Calculated properties

1. hexagonal Sr2AlInSn2 in P63mc: PET-MAD-S 1.6 (machine-learned potential) formation enthalpy -0.57 eV atom⁻¹
2. Ta2Nb4AsP5 in Cm, neutral As-on-P antisite (site 2 of 5), 36-atom cell: DFT-r2SCAN mean outward NN displacement Δr around the defect 0.044 angstrom, maximum atomic displacement in the host lattice 0.049 angstrom
3. tetragonal WMoGeSi3 in P4mm: DFT-PBEsol lattice constant a 3.223 angstrom, lattice parameter c 7.920 angstrom, crystal density 8.812 g cm⁻³, average nearest-neighbor distance ⟨dNN⟩ 2.599 angstrom, shortest interatomic distance 2.582 angstrom
4. B1 RbCl, (001) face, 16.3 Å thick: PBE+D3(BJ) E_vac − E_VBM 6.03 eV
5. monoclinic ordered AlP0.2As0.8 in Cm: PET-MAD-S 1.6 (machine-learned potential) formation enthalpy -0.64 eV atom⁻¹
6. trigonal PtSeTe in P3m1, (11-20) face, 3.9 Å thick: DFT-PBE average nearest-neighbor distance ⟨dNN⟩ 2.524 angstrom, film thickness measured between the outermost atomic centers 2.394 angstrom, shortest interatomic distance 2.519 angstrom
7. rock salt InN, (001) face, 4.6 Å thick: CHGNet 0.3.0 (machine-learned potential) E_surf 0.30 J m⁻²
8. trigonal ordered Ga0.25Al0.75As in P-3m1, (11-20) face, 3.7 Å thick: DFT-PBE (remark: doubtful: it includes the strain energy of another functional's geometry) E_surf 0.16 J m⁻²